Within DFT-PBEsol, migration of B interstitials along the (101) twin boundary in NiSi with the MnP structure (remark: not checked against measurements) is found to have a defect segregation energy with respect to bulk NiSi (negative = bound) of -2.13 eV.